| Crystal | Space group | System | Functional | Result |
|---|---|---|---|---|
| Sn2PbSi5 | P-42m | - | HISS | stiffness matrix element C33 123.6 GPa; stiffness matrix element C44 61.50 GPa; Hill-averaged Poisson ratio 0.224; polycrystalline P-wave velocity 5.411 km s⁻¹; transverse elastic wave velocity in the polycrystal 3.226 km s⁻¹; elastic-constant Debye temperature TD 362.4 K |
| MgZn2S2Te | Imm2 | - | r2SCAN+SOC | calculated minimum direct band gap 1.686 eV |
| ScZrN2 | P4/mmm | uniaxial strain ε = -1% along [110] | HSE06 | lowest Γ-point phonon frequency excluding acoustic modes (imaginary reported as negative) 248.6 cm^-1 |
| VF2Cl2 | P2/c | under an applied pressure of 3 GPa | LDA+U | total magnetic moment per atom 0.2 μB per atom |
| Ba3Ti2Te6 | I4/mmm | - | HSE06 | calculated Eg 0.0 eV |
| Sb2SO6 | C2/c | - | AK13 | calculated minimum direct band gap 4.206 eV |
| MoWSi4 | Cmmm | in the MoWGe4 lattice | HSE06 | lowest Γ-point phonon frequency excluding acoustic modes (imaginary reported as negative) 144.0 cm^-1 |
| 1T-VTe2 | P-3m1 | - | LDA | total magnetic moment per atom 0.3 μB per atom |